r2SCAN0 run on Cs3LaCl6 (Fm-3m, No. 225) finished: volume = 44 Å³/atom